Simulation summary

At the VASP (PBEsol) level, CdTe containing 10^17 Na atoms/cm³, grown at 700 °C and anion richness 0.1 (0 = anion-poor, 1 = anion-rich) shows a log10 of the hole concentration in cm⁻³ of 14.61, an acceptor level measured from the valence-band edge of 0.0498 eV, a log10 of the compensating charge density in e/cm³ of 17 and a thermodynamic supersaturation of -0.642 eV.